{"formula": "hexagonal Pd₂Cu₃In₃", "sg": "P6̄2m", "case": "on the lattice of Pd2Au3In3", "xc": "PBEsol+SOC", "density of states N(E) averaged over approximately EF ± 0.2 eV [states/eV per atom]": 0.245}
{"formula": "WMo2Re", "sg": "P4/mmm", "xc": "r²SCAN", "remark": "doubtful", "density of states N(E) averaged over approximately EF ± 0.2 eV [states/eV per atom]": 0.838, "avg. Fermi velocity vF [10⁵ m/s]": 4.454}
{"formula": "orthorhombic TaNi₂Cu", "sg": "Pmmm", "case": "on the lattice of TaPt2Cu", "xc": "SCAN", "density of states N(E) averaged over approximately EF ± 0.2 eV [states/eV per atom]": 0.796, "avg. Fermi velocity vF [10⁵ m/s]": 3.472}
{"formula": "cubic Rb₂ZnF₆", "sg": "Fm3̄m", "xc": "r2SCAN+SOC", "remark": "doubtful: a missing or small moment may come from starting with too little spin, or none", "density of states N(E) averaged over approximately EF ± 0.2 eV [states/eV per atom]": 1.049}
{"formula": "orthorhombic RhPtZnCd", "sg": "Pmmm", "case": "on the lattice of RhPtZnIn", "xc": "r2SCAN+D3(BJ)-ATM", "density of states N(E) averaged over approximately EF ± 0.2 eV [states/eV per atom]": 0.402}
{"formula": "orthorhombic Zr₂WGe₂Si₄", "sg": "C222", "case": "on the lattice of Ta2WGe2Si4", "xc": "BEEF-vdW", "density of states N(E) averaged over approximately EF ± 0.2 eV [states/eV per atom]": 0.234}
{"formula": "cubic Ru₂GaAl", "sg": "Fm3̄m", "xc": "SCAN", "density of states N(E) averaged over approximately EF ± 0.2 eV [states/eV per atom]": 0.771, "avg. Fermi velocity vF [10⁵ m/s]": 5.402}
{"formula": "cubic MgHfIrZn", "sg": "F4̄3m", "case": "on the lattice of MgTiIrZn", "xc": "r²SCAN", "density of states N(E) averaged over approximately EF ± 0.2 eV [states/eV per atom]": 0.491, "avg. Fermi velocity vF [10⁵ m/s]": 5.240, "ħω_p (directional average) [eV]": 4.976, "mean ρ0 × λ over crystal directions [10⁻¹⁶ Ω m²]": 10.84}
{"formula": "Mo3N", "sg": "P-6m2", "xc": "WC", "density of states N(E) averaged over approximately EF ± 0.2 eV [states/eV per atom]": 1.171, "avg. Fermi velocity vF [10⁵ m/s]": 2.820}
{"formula": "tetragonal ZrSn", "sg": "P4/mmm", "xc": "r²SCAN", "density of states N(E) averaged over approximately EF ± 0.2 eV [states/eV per atom]": 0.480, "ħω_p (directional average) [eV]": 5.301, "bare in-plane plasma frequency ωp,ab [eV]": 5.785, "ħω_p,c [eV]": 4.169, "mean ρ0 × λ over crystal directions [10⁻¹⁶ Ω m²]": 13.30, "basal-plane ρλ [10⁻¹⁶ Ω m²]": 11.60}
{"formula": "tetragonal ScBiSe", "sg": "I4/mmm", "xc": "HSE", "remark": "doubtful: the k-mesh, or the interpolation on it, may be too coarse", "density of states N(E) averaged over approximately EF ± 0.2 eV [states/eV per atom]": 0.050}
{"formula": "orthorhombic dicalcium cuprate", "sg": "Immm", "case": "-3% uniaxial strain along [100]", "xc": "HSEsol", "density of states N(E) averaged over approximately EF ± 0.2 eV [states/eV per atom]": 0.084, "ΔE vs. the undeformed cell [meV/atom]": 6.750, "uniaxial stress (+ tensile, − compressive) [GPa]": -6.101}